We ran r²SCAN on KBa₃Sr₂Mn₆O₁₈ (P6₃/mcm) and found that its formation energy is -2.45 eV per atom. When the (110) surface of Sr4GeTe2 (Pbam) is calculated with r²SCAN+rVV10, the γ_surf is 0.55 J m-2. We ran r²SCAN on Sr₄La₅In₅Ta₂O₂₄ (P1) and found that its ion-clamped dielectric constant (r²SCAN) is 4.30. When Cu7Al2O10 (P-1) is calculated with r²SCAN+U+rVV10, the ρ_calc is 5.74 g/cm^3 and the decomposition energy ΔEd (compound minus competing phases) is 45 meV atom⁻¹.